Computed values

gallium(III) antimonide (GaSb) in I-4m2, -2.25% uniaxial strain along [110]; LDA (remark: doubtful); total energy per atom referenced to zero strain 4.772 meV atom⁻¹